Computed values

- SnGe2I6 [R-3], carriers: holes: HSE06 HSE06 minimum direct VB1–VB2 splitting near the VBM 0.28 eV
- rock-salt sodium hydride: HSE06 (remark: or more) HSE06 minimum direct VB1–VB2 splitting near the VBM 3.00 eV
- TaKO2 [R3m]: HSE06 (remark: or more) HSE06 minimum direct VB1–VB2 splitting near the VBM 3.00 eV
- CsAg [Fm-3m]: HSE06 (remark: or more) HSE06 minimum direct VB1–VB2 splitting near the VBM 3.00 eV